First-principles data

Calculations on CuCd2MgS4 (P3m1) with r2SCAN yield a theoretical bandgap energy of 0.00 eV.

Calculations on Fe2Cu2PAs (P4mm) with PET-OMat-S (machine-learned potential) yield a formation energy per atom of 0.02 eV atom⁻¹.

Calculations on Al3In3Au2Co2 (Pm) ((001) in-plane biaxial strain of -2.4%) with r2SCAN (remark: doubtful) yield a density of states within about 0.2 eV of the Fermi energy of 0.326 states/eV per atom.

Calculations on Sn3HfO8 (P-42m) (under 2 GPa) with r2SCAN yield a mean atomic volume of 11.2 Å3/atom.